Q: What does HSE06 give for orthorhombic PtCo2Rh3Al6 (Cmmm) (remark: doubtful: it includes the strain energy of another functional's geometry)?
A: The ΔE_mix vs. Cmmm PtCo5Al6 and Cmmm PtRh5Al6 is -16.90 meV per atom.